DFT results

Task: estimate the rev-vdW-DF2 result for a free-standing 2D crystal of MoO6W (space group Amm2, orthorhombic) (2 monolayers).
Answer: cleavage energy 0.30 J/m²